## monoclinic RuNdSi2(100) surface (P21/m)
r2SCAN results
γ_surf: 1.49 J m-2